r2SCAN gives the (100) face of Ti2Ni2CuAl5 in #127 (13.0 Å thick) a DOS near E_F (about ±0.2 eV) of 0.496 states/eV per atom. r2SCAN+rVV10 gives the (110) face of Nb2RhCo in #123 (7.9 Å thick) a DOS near E_F (about ±0.2 eV) of 1.010 states/eV per atom. r2SCAN+SOC gives ScRu2Ga2 in #127 a DOS near E_F (about ±0.2 eV) of 0.348 states/eV per atom. LDA predicts that MoPAs in #36 has a DOS near E_F (about ±0.2 eV) of 0.182 states/eV per atom. PBEsol gives the (001) face of MoCoGe in #62 (3.5 Å thick) (remark: doubtful) a DOS near E_F (about ±0.2 eV) of 0.833 states/eV per atom. vdW-DF2 gives TiW8 in #139 a DOS near E_F (about ±0.2 eV) of 0.379 states/eV per atom. HSE06 gives the (10-10) surface of Sc2AuAl3 in P63/mmc (13.9 Å film) a DOS near E_F (about ±0.2 eV) of 0.554 states/eV per atom. optPBE-vdW predicts that the (11-20) face of BaCaZn2Sn2 in #164 (9.3 Å thick) has a DOS near E_F (about ±0.2 eV) of 0.186 states/eV per atom. PBEsol gives the (0001) face of D024 TiNi3 (18.5 Å thick) a DOS near E_F (about ±0.2 eV) of 0.441 states/eV per atom. PBEsol gives the (11-20) surface of NiAs-type ScTe in P63/mmc (14.1 Å film) a DOS near E_F (about ±0.2 eV) of 0.839 states/eV per atom. r2SCAN gives the (001) face of Ti6CN2 in #136 (18.2 Å thick) a DOS near E_F (about ±0.2 eV) of 0.654 states/eV per atom. PBEsol gives the (100) face of Ti2In5 in #127 (14.9 Å thick) a DOS near E_F (about ±0.2 eV) of 0.911 states/eV per atom. r2SCAN predicts that the (110) face of Sc4FeGa3 in #123 (4.5 Å thick) has a DOS near E_F (about ±0.2 eV) of 0.674 states/eV per atom. HSEsol predicts that the (10-11) surface of Pd2CuSn4 in R-3m (11.0 Å film) (remark: doubtful) has a DOS near E_F (about ±0.2 eV) of 0.272 states/eV per atom. mTASK predicts that the (100) face of Ir3RhIn4 in #139 (11.4 Å thick) has a DOS near E_F (about ±0.2 eV) of 0.389 states/eV per atom. vdW-DF predicts that the (110) face of Sc3HfCu2 in #123 (9.0 Å thick) has a DOS near E_F (about ±0.2 eV) of 1.123 states/eV per atom. HSE06 predicts that ScTi4Rh5 in #123 has a DOS near E_F (about ±0.2 eV) of 0.679 states/eV per atom. PBEsol predicts that the (110) surface of NbW2Mo in F-43m (6.7 Å film) has a DOS near E_F (about ±0.2 eV) of 1.031 states/eV per atom. r2SCAN+rVV10 predicts that the (11-20) face of TiCu2Al4 in #160 (4.2 Å thick) has a DOS near E_F (about ±0.2 eV) of 0.629 states/eV per atom. BEEF-vdW gives the (100) face of α-USi2 (5.8 Å thick) a DOS near E_F (about ±0.2 eV) of 2.709 states/eV per atom. optB88-vdW gives the (10-10) face of Ca3ZnAl3Ge2 in #189 (6.0 Å thick) a DOS near E_F (about ±0.2 eV) of 0.877 states/eV per atom. r2SCAN gives a slab model of the (110) surface of Sc2ZrZn (thickness t ≈ 9 Å (ordered-cell indices), Y substitution at the outermost Sc sites) a DOS near E_F (about ±0.2 eV) of 1.040 states/eV per atom. vdW-DF-cx predicts that the (110) surface of Nb3MoRu in Cmcm (8.7 Å film) has a DOS near E_F (about ±0.2 eV) of 0.830 states/eV per atom. PBEsol gives WRhPtNi in #119 a DOS near E_F (about ±0.2 eV) of 0.638 states/eV per atom, a mean Fermi velocity ⟨v_F⟩ of 4.031 10⁵ m/s, a Voigt–Reuss–Hill shear modulus of 141.1 GPa, an E_Hill of 367.2 GPa, a stiffness matrix element C11 of 418.8 GPa and a stiffness matrix element C12 of 256.6 GPa.